DFT results

- ZrTiN2 (P4mm), P substituting for N (site 3 of 6), 1 in 24: GGA-PBEsol substitution energy 4.45 eV
- Mg₃AuN (magnesium gold nitride) (Pm3̄m, no. 221), neutral Au_Mg defect, 40-atom cell: HISS density of states within about 0.4 eV of the Fermi level 0.263 states/eV per atom
- TiVN2 (P4/mmm): SCAN volume 9.0 Å³/atom
- Y2PtIn (P4/mmm): HSE06 hybrid DFT (remark: doubtful: it includes the strain energy of another functional's geometry) energy of formation -0.98 eV/atom
- GdAu2Si2 (I4/mmm), (100) surface, 6.3 Å film: HSE12s net moment 1.50 μB/atom
- RaCd₂P₂ (radium cadmium phosphide) (P3̄m1, no. 164): r2SCAN+SOC hole mass (harmonic mean over directions) 0.194 m_e
- intermetallic Pd₈Cu₂In (C2/m, no. 12), (100)-oriented surface, 6.6 Å film: GGA-PBEsol density of states within about 0.2 eV of the Fermi level 0.962 states/eV per atom
- Ba₅SbP₂ (Fmmm, no. 69): BEEF-vdW density of states within about 0.4 eV of the Fermi level 0.569 states/eV per atom